Computed values

- an isolated pair of neutral B and Ni atoms, lowest electronic state found, relative to the separate atoms: scalar-relativistic r2SCAN (remark: not checked against measurements) interaction energy at a separation of 1.4 Å -2.476 eV